Calculated properties

non-crystalline InGaZnO4, Zn atom (bonded to 4 O at 1.94 to 2.02 Å), defect-free, melt-quenched sample 5 by LAK on r2SCAN geometries (remark: such values missed their lab check; a learned potential made the glass; the sign means little, as η is near 1) => quadrupole coupling C_Q of ⁶⁷Zn -18.5 MHz
monoclinic HfO2 in P21/c, Mo on Hf's site, with the pure elements as reservoirs by hybrid DFT (HSE06) (remark: a hybrid suits this metal reservoir poorly; not checked against measurements) => formation energy with Fermi level in mid gap 5.70 eV, most stable charge with Fermi level in mid gap 0.00 e, formation energy with Fermi level at valence band top (charge +2) 1.14 eV, formation energy with Fermi level at valence band top (charge +1) 3.11 eV, formation energy with Fermi level at valence band top (charge 0) 5.70 eV, formation energy with Fermi level at valence band top (charge -1) 9.66 eV
wurtzite Al0.75Sc0.25N doped with 16.7% La on the cation sites, (0001) film, -2% biaxial strain, one Al28Sc12La8N48 SQS by r2SCAN+rVV10 => mean Born effective charge of N (perpendicular to c) -2.98 e, mean Born effective charge of N (along c) -3.08 e
amorphous SiO2 with 4.1 OH/nm², (dimethylamino)dimethyl(3,3,3-trifluoropropyl)silane adsorbed, simulation cell cross-section 1.45 nm² by r2SCAN+rVV10 (remark: one patch of a glass that a learned potential made; the slab has a lower form) => shortest distance from the molecule's N to the surface's H 1.52 Å, elongation of the molecule's most stretched Si-N bond on adsorption 3 %, net Bader charge of the adsorbed molecule 0.12 e
N dangling bond (back-bonded to two Si) near the SiO2/Si3N4 interface, in the amorphous Si3N4, 5.1 Å away from interface 1 by DFT (r2SCAN) (remark: one site in one model; the glass itself may hold the carrier; the same calculation in HSE06 missed its lab check) => transition level above valence band of amorphous Si3N4 (0/-1) 0.74 eV, transition level above valence band of amorphous Si3N4 (-1/-3) 3.27 eV
the gas-phase reaction YBr → Y + Br by ωB97M-V//PBE0-D3(BJ) (remark: not checked against measurements) => bond dissociation enthalpy at 298 K 430.8 kJ/mol, Gibbs energy of reaction at 298 K and 1 bar 402 kJ/mol, Gibbs energy of reaction at 500 K and 1 bar 381 kJ/mol, Gibbs energy of reaction at 700 K and 1 bar 360 kJ/mol
gas-phase reaction [SrCl2]2 → 2 SrCl2 by ωB97M(2)//PBE0-D3(BJ) (remark: not checked against measurements) => dissociation enthalpy at 298 K 240.7 kJ/mol
orthorhombic CaPtIn2 in Cmcm, r2SCAN-relaxed structure, a < c < b by r2SCAN + Boltzmann transport with a constant mean free path (remark: this method missed its lab check; the bands' parts of the mean Hall coefficient nearly cancel, so unequal scattering could change even its sign) => apparent carrier density from the size of the mean Hall coefficient at 295 K 23.0 ×10²² cm⁻³, Hall mobility at 295 K per nm of mean free path 0.175 cm²/(V s)
gas-phase reaction MoHF5 → MoF5 + H by ωB97M(2)//PBE0-D3(BJ) (remark: not checked against measurements) => bond dissociation enthalpy at 298 K 117.9 kJ/mol
monoclinic ZrO2, complex of an oxygen vacancy defect and carbon on the oxygen site, charge -2, on the O site with 4 Zr at 2.15 to 2.27 Å, atom: C with 4 Zr at 2.11 to 2.18 Å and 2 O at 2.64 to 2.73 Å, part of the defect by DFT (r2SCAN) => Bader charge of C (ground state) -1.84 e
amorphous oxide of In and Zn in the atomic ratio 1:1, Zn atom (bonded to 4 O; 2.89 Å from the defect) at interstitial H (charge +1; as a hydroxyl; nearest metals In at 2.5 Å, In at 2.7 Å, In at 2.7 Å, Zn at 2.8 Å and Zn at 2.9 Å) by LAK on r2SCAN geometries (remark: such values missed their lab check; a learned potential made the glass; includes a lasting rearrangement of the glass) => quadrupole coupling C_Q of ⁶⁷Zn -9.5 MHz
amorphous In-Ga-Zn oxide (In:Ga:Zn = 2:1:1), O atom (bonded to 1 In and 2 Zn; 3.00 Å from the defect) at interstitial H (charge -1; as a hydroxyl; nearest metals Ga at 2.3 Å, Ga at 2.4 Å, Zn at 2.6 Å, Zn at 2.6 Å and Zn at 2.6 Å) by HSE06 on r2SCAN geometries (remark: such values missed their lab check; a learned potential made the glass; it may ionize in a larger cell; metals trap two of the electrons, and in HSE06 such forms are almost never as stable as charge +1) => quadrupole coupling C_Q of ¹⁷O 3.04 MHz
the gas-phase dissociative ionization e⁻ + Ni(CO)2(NCMe) → Ni(CO)(NCMe) + CO⁺ + 2 e⁻, NCMe: acetonitrile by r2SCAN-D4//ωB97X-D3(BJ) (remark: not checked against measurements) => thermochemical threshold energy at 0 K 15.43 eV
N replacing O in the TaN(001) / a-HfO2 / TaN(001) stack with 4.8 O atoms per nm² in excess, 2.1 Å from the outermost atomic plane of the electrode at interface 1, coordinated by 2 Hf and 1 Ta, 8.0×10¹³ cm⁻² by LAK (remark: one site in one model) => number of Bader electrons that the electrode gains from the defect -0.34, Bader charge of the N atom -1.62 e
ZnTe in F-43m, P on Zn's site by DD-RSH-CAM (remark: spin-orbit coupling matters here, and is left out; a charge may not be stable) => transition level above valence band (-1/-2) 2.09 eV, transition level below conduction band (-1/-2) 0.72 eV, transition level above valence band (-2/-3) 2.18 eV, transition level below conduction band (-2/-3) 0.63 eV
Au_6/CH3–Si(111) (one CH3 on each top-layer Si atom), not reacted with the substrate by DFT (PBEsol) (remark: the same calculation in r2SCAN+rVV10 missed its lab check) => energy of the heaped or upright form less the flat-lying form -0.22 eV
ZnEt2 adsorbed on bare MgO(100), undissociated, 0.71 molecules/nm² by r2SCAN+rVV10 (remark: not checked against measurements) => adsorption energy (negative if bound) -0.94 eV
GaAs, oxygen on the arsenic site, atoms exchanged with reservoirs of the pure elements by hybrid DFT (HSE06) (remark: not checked against measurements) => formation energy with Fermi level in mid gap -0.19 eV, most stable charge with Fermi level in mid gap 1 e, formation energy with Fermi level at valence band top (charge +1) -0.87 eV, formation energy with Fermi level at valence band top (charge -1) 1.06 eV
SiH2CH3(ads) → SiHCH3(ads) + H(ads) on Si-terminated NiSi2(111) by optB88-vdW//rev-vdW-DF2 (remark: not checked against measurements) => reaction energy (each species adsorbed separately) 0.15 eV
gas-phase dissociative ionization e⁻ + RuCp → Ru + Cp⁺ + 2 e⁻ by PBE0-D3(BJ)//ωB97X-D3(BJ) (remark: not checked against measurements; an atom's spin-orbit lowering may be too small) => thermochemical threshold energy at 0 K 11.33 eV
a-MoO3 with 4.1 OH/nm² (Mo native oxide model), bis(2,4-dimethylpentadienyl)ruthenium adsorbed, 1.46 nm² surface unit cell, gas-phase pressure of 10 Pa by transition-state theory on rev-vdW-DF2//r2SCAN+rVV10 (remark: not checked against measurements; a structure isn't fully relaxed; includes a surface proton's move; its electronic state is in doubt; one patch of a glass that a learned potential made; with estimated vibrations) => log10 of the equilibrium fractional coverage by the intact molecule, ignoring reactions (250 °C) -5.8
Si₂N dangling-bond center near the Si(001)–Si3N4 interface after H addition, at a depth of 0.1 Å in the Si from interface 2 by DFT (r2SCAN) (remark: one site in one model; a lower structure may be missing; the same calculation in HSE06 missed its lab check) => binding energy (positive if bound) relative to a free H atom (Fermi level at the VBM of Si) 4.01 eV, binding energy (positive if bound) relative to a free H atom (Fermi level at mid-gap of Si) 3.63 eV, binding energy (positive if bound) relative to a free H atom (Fermi level at the CBM of Si) 3.25 eV
bixbyite In2O3, lithium on the indium site, In site with O coordination number 6 and average bond distance 2.19 Å, supercell moment 1 μB for charge +1, 0 μB for charge 0 by HISS (remark: the same atoms are lower as another defect; the host also self-traps holes; such values missed their lab check) => vertical emission energy if radiative (hole capture at charge 0) 0.22 eV, vertical photoionization energy (hole release from charge +1) 2.45 eV
neutral Ag atom interacting with a neutral Ta atom in vacuum, lowest-energy state found, with respect to the isolated atoms by scalar-relativistic ωB97M-V (remark: not checked against measurements) => interaction energy (0.9 Å apart) 399.6 eV, interaction energy (1 Å apart) 244.0 eV
neutral Os atom interacting with a neutral Bi atom in vacuum, lowest-energy state found, with respect to the isolated atoms by scalar-relativistic MP2 (remark: not checked against measurements; lacks spin-orbit coupling, which matters here) => interaction energy (1.2 Å apart) 158.5 eV, interaction energy (1.3 Å apart) 103.4 eV, interaction energy (1.4 Å apart) 67.06 eV, interaction energy (1.5 Å apart) 42.83 eV, interaction energy (1.8 Å apart) 9.410 eV, interaction energy (2 Å apart) 1.264 eV
B2H6/TiN(100) adsorption system with a bare substrate, undissociated, 0.86 molecules/nm² by vdW-DF2 (remark: the same calculation in r2SCAN+rVV10 missed its lab check) => adsorption energy (negative if bound) -0.34 eV
bare Co(0001) vs. methylated amorphous SiO2 standing in for SiOCH, σ(Si-CH3) = 2.8 nm⁻², σ(OH) = 1.4 nm⁻², initial uptake of bis(ethylcyclopentadienyl)ruthenium after the inhibitor ethanol (100 Pa; a layer with a one-molecule gap in each cell wherever it stays), p_precursor = 10 Pa by transition-state theory on rev-vdW-DF2//r2SCAN+rVV10 (no better than guessing on published processes) (remark: this method missed its lab check on sticking probabilities; first steps on ideal surfaces, not a film's selectivity; one patch of a glass that a learned potential made; the limits are for a further step that takes 1 s or no time; the slab may have a lower form; this approach missed its lab check on selectivity; uptake on Co(0001) is rough; uptake on SiOCH is rough) => lower limit of log10 of the uptake rate on Co(0001) over that on SiOCH (150 °C) 3.5, upper limit of log10 of the uptake rate on Co(0001) over that on SiOCH (150 °C) 6.4
the reaction CH3C(O)CHC(CH2)O* → CH2C(O)CHC(CH2)O* + H* on Ru(0001) by optB88-vdW//rev-vdW-DF2 (remark: the same calculation in rev-vdW-DF2 missed its lab check) => activation barrier from the adsorbed reactant 0.25 eV
reaction Ni(CH2CHCH)(Cp)* → Ni(Cp)* + CH2CHCH* on Ni-terminated δ-Ni2Si(100) (axes b < a < c) by harmonic transition-state theory on optB88-vdW//rev-vdW-DF2 (remark: the same calculation in rev-vdW-DF2 missed its lab check on barriers) => log10 of the forward rate constant in s⁻¹ (200 °C) 9.4, log10 of the forward rate constant in s⁻¹ (300 °C) 10.1, log10 of the forward rate constant in s⁻¹ (400 °C) 10.6, log10 of the backward rate constant in s⁻¹ (300 °C, per site at unit coverages) 9.4
pristine Mo(110), reaction MoO2(acac)2 → MoO(acac)2* + O* (MoO2(acac)2 = bis(acetylacetonato)dioxomolybdenum) at a full inhibitor layer of bis(dimethylamino)dimethylsilane (bound by SiMe2(NMe2)2 → SiC6H17N2* + ½ H2; 2.0 per nm²), 1.54 nm² surface unit cell, gas-phase pressure of 10 Pa by transition-state theory on r2SCAN+rVV10 (remark: not checked against measurements; from a constrained structure, not a true saddle; the adsorbed precursor is ionized, so this holds only at about one per cell; the inhibitors move aside, over an unknown barrier; the product can fall back, so it assumes a further step that takes 1 s; the rate leaves out the wait in a deeper state, so may be far too fast; the top may be a constrained point on the way into the layer; with estimated vibrations) => log10 of the net rate per site in s⁻¹, ignoring competing reactions (150 °C) -3.1, log10 of the net rate per site in s⁻¹, ignoring competing reactions (250 °C) -3.1, log10 of the net rate per site in s⁻¹, ignoring competing reactions (350 °C) -5.0
substitutional Zn on the Al site at the 180° domain wall lying in the (21-30) plane of wurtzite AlN, IDB* with kinks 2.5 u.c. apart, migration step = shift of the existing kinks, q = -1, A_wall = 82 Å² per defect by HSE06 on r2SCAN+rVV10 geometries (remark: not checked against measurements; uncorrected for its images' field, which can attract the wall) => barrier for the wall to step through the defect (easier direction) 0.927 eV, barrier for the wall to step through the defect (harder direction) 0.934 eV, highest overall climb for the wall to pass the defect (easier direction) 1.157 eV, highest overall climb for the wall to pass the defect (harder direction) 1.190 eV
gaseous SiH3CH2CHCH2, 10 Pa in 100 Pa of N2 by unimolecular rate theory on CCSD(T)//PBE0-D3(BJ) (remark: the same calculation in ωB97M-V missed its lab check on main-group rates; faster routes may be missing; the program warned about an electronic state) => log10 of an upper bound on the total one-step unimolecular decomposition rate in s⁻¹ (100 °C) -24.1, log10 of an upper bound on the total one-step unimolecular decomposition rate in s⁻¹ (200 °C) -15.2, log10 of an upper bound on the total one-step unimolecular decomposition rate in s⁻¹ (300 °C) -9.4, log10 of an upper bound on the total one-step unimolecular decomposition rate in s⁻¹ (400 °C) -5.4, temperature at which an upper bound on the total one-step unimolecular decomposition rate reaches 0.01 s⁻¹ 515 °C